We ran DFT-r2SCAN on rhombohedral Hf2Os3Al in R-3m, no. 166 and found that its shear modulus is 86 GPa and its Young's modulus is 230 GPa.
We ran DFT-PBEsol on tetragonal Zr3Si2 in P4/mbm, no. 127 and found that its shear modulus is 94 GPa and its Young's modulus is 231 GPa.
When triclinic Ir7WN16 in P1, no. 1 is calculated with DFT-r2SCAN, the shear modulus is 187 GPa and the Young's modulus is 477 GPa.
We ran DFT-r2SCAN on SrSi2-type barium disilicide and found that its shear modulus is 38 GPa and its Young's modulus is 94 GPa.